Simulation summary

formula, symmetry, method, volume magnetization μ_0M [T]
monoclinic Br6CaIr, C2/m, r2SCAN+rVV10, 0.044